{"formula": "A15 niobium-germanium", "case": "Sn dopant on a Nb site (Sn_Nb), 1 in 24", "xc": "DFT (r2SCAN)", "average DOS within approximately ±0.4 eV of the Fermi level [states/eV per atom]": 0.798}
{"formula": "SrAg2Te2", "sg": "I4/mmm", "case": "(100) surface, 8.4 Å film", "xc": "PET-OMAD-S (machine-learned potential)", "γ_surf [J/m2]": 0.60}
{"formula": "Ni2Pt4Fe3(100)", "sg": "C2/m", "case": "7.8 Å film", "xc": "DFT (PBEsol)", "net spin moment [Bohr magnetons per atom]": 1.29}
{"formula": "TiBaN2", "sg": "P4/nmm", "case": "neutral vacancy on the N sublattice (V_N) (4-fold site), 32-atom cell", "xc": "DD-RSH-CAM", "remark": "doubtful: the moment doesn't fit the electron count, so bands are partly filled on this k-mesh", "theoretical largest energy gap near the Fermi level [eV]": 0.503, "theoretical gap between the highest occupied and lowest unoccupied levels [eV]": 0.000, "total magnetic moment per cell [μB]": 0.500, "largest local magnetic moment (spin contribution) [μB]": 0.071}
{"formula": "Al7As2Sb5", "sg": "P1", "case": "neutral As-on-Sb antisite (site 2 of 5), 42-atom cell", "xc": "hybrid DFT (HSE06)", "theoretical largest energy gap near the Fermi level [eV]": 1.051, "theoretical gap between the highest occupied and lowest unoccupied levels [eV]": 1.051}
{"formula": "NaSrRhF6", "sg": "P312", "case": "neutral Cu interstitial, 27-atom cell, from the pure elements", "xc": "DFT (r2SCAN)", "formation energy [eV]": 2.05}
{"formula": "WNb4Si3(100)", "sg": "I4/mcm", "case": "9.9 Å film", "xc": "MACE-MPA-0 (machine-learned potential)", "γ_surf [J/m2]": 2.40}
{"formula": "La2Pd6BSn", "sg": "C2/m", "case": "neutral vacancy on the Pd sublattice (V_Pd), 30-atom cell, from the pure elements", "xc": "DFT (PBEsol)", "formation energy [eV]": 1.60}
{"formula": "Au2Pd6Pt", "sg": "C2/m", "case": "neutral vacancy on the Pd sublattice (V_Pd) (next to 1 Au, 8 Pd and 3 Pt), 36-atom cell, from the pure elements", "xc": "mBEEF", "remark": "doubtful: it includes the strain energy of another functional's geometry", "formation energy [eV]": 1.11}
{"formula": "Rb2GeCl4Br2", "sg": "I4/mmm", "xc": "DD-r2SCANH", "remark": "doubtful", "theoretical largest energy gap near the Fermi level [eV]": 4.181}
{"formula": "Sn2NiF6", "sg": "P-3", "case": "(10-10) surface, 15.2 Å film", "xc": "hybrid DFT (HSE06)", "valence band maximum below the vacuum level [eV]": 7.08}
{"formula": "RhNb", "sg": "P4/mmm", "case": "In dopant on a Nb site (In_Nb), 12.5% In", "xc": "WC", "average DOS within approximately ±0.4 eV of the Fermi level [states/eV per atom]": 0.796}
{"formula": "Ag2AuPt(010)", "sg": "C2/m", "case": "8.5 Å film", "xc": "DFT (LDA)", "theoretical E_gap [eV]": 0.00}
{"formula": "Sn2Fe4U(100)", "sg": "P42/mnm", "case": "10.6 Å film", "xc": "DFT (PBEsol)", "remark": "doubtful", "net spin moment [Bohr magnetons per atom]": 0.59}
{"formula": "yttrium fluoroselenide (YSeF)", "sg": "P-6m2", "xc": "WC", "Voigt–Reuss–Hill shear modulus [GPa]": 51.24, "E_Hill [GPa]": 131.6, "elastic stiffness constant C11 [GPa]": 190.7, "elastic stiffness constant C12 [GPa]": 99.81}
{"formula": "AlY3(111)", "sg": "Pm-3m", "case": "8.2 Å film", "xc": "r2SCAN+rVV10", "WF [eV]": 3.61}
{"formula": "IrNi4", "sg": "I4/m", "case": "(101) surface, 9.0 Å film", "xc": "DFT (PBEsol)", "γ_surf [J/m2]": 2.78}
{"formula": "YZrBi", "sg": "I4/mmm", "case": "Sb substituting for Bi, 1 in 10", "xc": "PET-OMat-S (machine-learned potential)", "substitutional energy [eV]": -0.79}
{"formula": "ordered Ga0.5Al0.5P", "sg": "C2", "case": "Pb dopant on an Al site (Pb_Al) (site 2 of 3), 1 in 9", "xc": "DFT (PBEsol)", "substitutional energy [eV]": 2.54}
{"formula": "Heusler InPd2Ti(110)", "case": "11.2 Å film", "xc": "hybrid DFT (HSE06)", "WF [eV]": 4.25}
{"formula": "Cd2MgSTe2(010)", "sg": "Imm2", "case": "13.2 Å film", "xc": "DFT (PBEsol)", "CBM depth below vacuum [eV]": 4.02}
{"formula": "Ag2InBS4", "sg": "I-4", "case": "(100) surface, 11.1 Å film", "xc": "DFT (PBEsol)", "γ_surf [J/m2]": 0.67}
{"formula": "GaCuLaCa", "case": "(110) film, about 10 Å thick", "xc": "hybrid DFT (HSE06)", "average DOS within approximately ±0.2 eV of the Fermi level [states/eV per atom]": 0.348}
{"formula": "Sn3Ge8Si", "sg": "Cm", "case": "C dopant on a Ge site (C_Ge) (site 8 of 8), 1 in 24", "xc": "DFT (r2SCAN)", "remark": "doubtful", "substitutional energy [eV]": 2.93}
{"formula": "MoYO3", "sg": "Pnma", "xc": "PET-OMat-S (machine-learned potential)", "remark": "not the ground state", "V/N [Å³ per atom]": 12.8}
{"formula": "beta-CuCNS", "sg": "P63mc", "case": "Ta dopant on a Cu site (Ta_Cu), 1 in 8", "xc": "PBE0", "total magnetic moment per cell [μB]": 2}
{"formula": "stannite CZTS", "case": "Fe dopant on a Zn site (Fe_Zn), 1 in 4", "xc": "HISS", "theoretical largest energy gap near the Fermi level [eV]": 1.923, "theoretical gap between the highest occupied and lowest unoccupied levels [eV]": 1.923, "total magnetic moment per cell [μB]": 4, "largest local magnetic moment (spin contribution) [μB]": 3.578}
{"formula": "Al2AuPtLa(100)", "sg": "P4/nmm", "case": "8.7 Å film", "xc": "DFT (PBEsol)", "WF [eV]": 3.96}
{"formula": "Ni4Sc3Y", "sg": "R-3m", "case": "neutral vacancy on the Y sublattice (V_Y), 32-atom cell", "xc": "AM05", "average DOS within approximately ±0.4 eV of the Fermi level [states/eV per atom]": 0.697}
{"formula": "In3Rh2Sc3(10-10)", "sg": "P-62m", "case": "12.8 Å film", "xc": "DFT (PBEsol)", "WF [eV]": 3.53}
{"formula": "ordered CdS0.6Te0.4(11-20)", "sg": "R3m", "case": "6.4 Å film", "xc": "DFT (PBEsol)", "valence band maximum below the vacuum level [eV]": 5.55}
{"formula": "Ge2SeTe", "sg": "Pmc21", "case": "sheet, 1 layer", "xc": "hybrid DFT (HSE06)", "theoretical E_gap [eV]": 1.29}